{"formula": "CaRuAl4", "sg": "Pmma", "xc": "r2SCAN", "remark": "metallic, and in good metals electrons carry most of the heat", "K/μ": 1.62, "v_l [km/s]": 6.25, "transverse speed of sound [km/s]": 3.64, "mean sound speed [km/s]": 4.04, "Debye temperature [K]": 453, "lower limit of lattice thermal conductivity [W/m-K]": 1.1}
{"formula": "monoclinic HgH2S", "sg": "C2/m, no. 12", "xc": "r2SCAN+rVV10", "CBM effective mass [m0]": 0.29}
{"formula": "trigonal K3BiAs6Se12", "sg": "P-3, no. 147", "xc": "r2SCAN+rVV10 shifted to the HSE06 gap", "static refractive index n(0)": 2.84, "ε_∞": 8.09, "n(589 nm)": 3.34, "birefringence Δn at long wavelengths": 0.393, "birefringence (λ = 589 nm)": 0.488, "E_onset (direct absorption, α = 1/μm) [eV]": 2.25}
{"formula": "W2CoP3", "sg": "C2/m", "xc": "r2SCAN", "5d-projected electron count per W site in the occupied bands": 5.2, "mean energy of the filled tungsten 5d states measured from the Fermi level [eV]": -3.57, "3d-projected electron count per Co site in the occupied bands": 7.9, "mean energy of the filled cobalt 3d states measured from the Fermi level [eV]": -2.26, "3p-projected electron count per P site in the occupied bands": 3.5, "mean energy of the filled phosphorus 3p states measured from the Fermi level [eV]": -4.90}
{"formula": "orthorhombic Li3CuTe2", "sg": "Ibam, no. 72", "xc": "r2SCAN shifted to the HSE06 gap", "E_onset (direct absorption, α = 1/μm) [eV]": 2.93, "calculated offset of the absorption onset above the band gap [eV]": 0.28, "E_onset (direct absorption, α = 10/μm) [eV]": 3.19, "coefficient of direct absorption for 589 nm light [per μm]": 0.00, "theoretical maximum power conversion efficiency of a 0.5 μm thick solar cell from direct absorption [%]": 4.9}
{"formula": "rhombohedral BaNi12P6", "sg": "R-3m, no. 166", "xc": "r2SCAN", "Ba 5d PDOS at E_F (states/eV/Ba atom)": 0.54, "Ni 3d PDOS at E_F (states/eV/Ni atom)": 0.68, "P 3p PDOS at E_F (states/eV/P atom)": 0.43}
{"formula": "monoclinic Cs2Pb2Te2Se", "sg": "C2/m, no. 12", "xc": "r2SCAN+rVV10", "electron effective mass along a [m0]": 0.41, "electron effective mass perpendicular to the ab plane [m0]": 0.79, "electron effective mass along b [m0]": 1.6}
{"formula": "monoclinic Cs2PuBr4Cl2", "sg": "C2/m, no. 12", "xc": "r2SCAN+rVV10", "NN Pu–Cl separation [Å]": 2.59, "NN Pu–Br separation [Å]": 2.75, "NN Cs–Br separation [Å]": 3.74}